Calculated properties

PBE0 run on ordered Mg0.5Cd0.5Te (I-42d) finished: calculated VBM–CBM gap = 3.0 eV
r2SCAN run on LiAuF6 (R-3), +1.6% biaxial strain in the (0001) plane finished: strain energy = 0.614 meV/atom, average in-plane stress (tensile positive) = 0.477 GPa
PET-OMat-S (machine-learned potential) run on C1 N1 Nb1 Ta1 (R3m) finished: V/N = 11 Å³/atom
PBE run on Pb2 S6 Ti1 (P-3m1) (remark: doubtful: it includes the strain energy of another functional's geometry) finished: ΔHf = -0.4 eV/atom